Calculated properties

Within LDA, a substitutional Re impurity at the Cu site (site 1 of 2) in famatinite Cu₃SbS₄ [I4̄2m] (substituted fraction x = 1/12) (remark: doubtful: it includes the strain energy of another functional's geometry) is found to have a substitution energy of 1.06 eV.
Within r²SCAN+D3(BJ), a substitutional Ge impurity at the C site (next to 3 Ta and 3 Ti) in C7 Ta3 Ti2 V2 [R3̄m] (dopant: Ge, 4.76%) is found to have a DOS near EF (about ±0.4 eV) of 0.344 states/eV per atom.
A neutral Ba vacancy in Ba1 Mg2 Sb2 [I4/mmm] (45-atom supercell) was studied in PBEsol, where its calculated widest band gap in the vicinity of the Fermi level equals 0.257 eV and its calculated gap between the highest occupied and lowest unoccupied levels equals 0.000 eV.
Within PBEsol, Pb4S2SeTe [R-3m] is found to have a mean atomic volume of 28.1 Å3/atom.
Within PBEsol, a (110) slab of Fe₂Si (diiron silicide) [P4/mmm] (7.8-Å-thick slab) is found to have a work function φ of 5.00 eV.
An ultrathin sheet of PtSe₂ (platinum(IV) selenide) was studied in TPSS, where its electron affinity equals 4.28 eV.
Within LDA, In2 Pt1 Sr1 [P2₁/m] is found to have a DOS near EF (about ±0.4 eV) of 0.422 states/eV per atom.
Within LDA, a substitutional Bi impurity at the Sc site in N4 Sc2 Zr3 [P3̄m1] (substituted fraction x = 1/8) is found to have a DOS near EF (about ±0.4 eV) of 0.386 states/eV per atom.
Within r2SCAN, Mn2Co4ZnIn [P4/mmm] (remark: doubtful) is found to have a mean atomic volume of 12.6 Å3/atom.
Within HSE06+D3(BJ), Ga2 In1 Se2 Te1 [Cm] is found to have an electron effective mass of 0.14 m0.
Within v2-sregTM, a (110) slab of Hf1 Mo1 Zn1 Zr1 [F4̄3m] (4.7-Å-thick slab) is found to have a calculated electronic band gap of 0.00 eV.
A substitutional Fe impurity at the Zn site (site 3 of 3) in S2 Se3 Zn5 [Cm] (substituted fraction x = 1/15) was studied in r2SCAN, where its total spin moment per cell equals 4 μB and its maximum spin magnetic moment on a single atom equals 3.391 μB.
Ag2Te2S [C2/m] was studied in r2SCAN, where its unit-cell edge length a equals 17.34 Å, its b-axis lattice constant equals 4.326 Å, its lattice constant c equals 7.287 Å, its mass density equals 6.113 g/cm³, its average nearest-neighbor distance ⟨dNN⟩ equals 2.562 Å and its β (conventional cell) equals 90.92 degrees.
A substitutional Ga impurity at the Au site (next to 3 In and 6 Lu) in Au1 In1 Lu1 [P31m] (substituted fraction x = 1/9) was studied in HSE06, where its DOS near EF (about ±0.4 eV) equals 0.293 states/eV per atom.
Al3 As1 Ga1 N2 Sb1 [Cm] was studied in PBEsol, where its mass density equals 4.556 g/cm³, its average nearest-neighbor distance ⟨dNN⟩ equals 2.108 Å, its average nearest-neighbor distance around Sb (CN = 5) equals 2.754 Å and its average nearest-neighbor distance around As (CN = 5) equals 2.626 Å.
Zn substituting for Co (next to 9 Co and 3 Ir) in IrCo5 [P-62m] (1 in 30) was studied in r2SCAN (remark: doubtful), where its total spin moment per cell equals 56.13 μB.
Within HSE06, the (100) surface of Ti2IrSi2 [P4/mbm] (6.1 Å film) is found to have a calculated electronic band gap of 0.00 eV.
A (010) slab of CsVO₃ (cesium vanadium trioxide) [Pbcm] (6.1-Å-thick slab) was studied in HSE06, where its calculated smallest direct gap equals 4.669 eV.
A neutral Al vacancy in Al2 Ga1 In2 N5 [I4̄m2] (50-atom cell, μi = μi(pure element)) was studied in HSE06 (remark: doubtful: it includes the strain energy of another functional's geometry), where its formation energy equals 9.38 eV.
Within PBEsol, the (10-11) surface of V3Mn2Al2 [R-3m] (10.6 Å film) is found to have a work function φ of 4.44 eV.
Within r²SCAN+D3(BJ), Al4 S3 Se3 [Cm] is found to have a hole eff. mass (directional harmonic avg.) of 0.838 m0, a G_Hill of 22.85 GPa, a Young's modulus (Voigt–Reuss–Hill average) of 57.83 GPa, an excess enthalpy over a mechanical mixture of Cmc21 Al₂S₃ and Cmc21 Al₂Se₃ of 13.85 meV per atom and a ν (Hill average) of 0.266.
Within vdW-DF-C09, a neutral O vacancy (next to 1 Sn) in Ba4SrSn3O12 [Im-3m] (40-atom cell, from the pure elements) (remark: doubtful: it includes the strain energy of another functional's geometry) is found to have a formation energy of 0.25 eV.
Within HSE06, a (110) slab of Li2 Na1 Sb1 [Fm3̄m] (12.0-Å-thick slab) is found to have a surface energy σ of 0.53 J/m².
Within LDA, a substitutional In impurity at the Tl site in O2 Sr1 Tl2 [R3̄m] (substituted fraction x = 1/14) (remark: doubtful: it includes the strain energy of another functional's geometry) is found to have a substitution energy of -0.14 eV.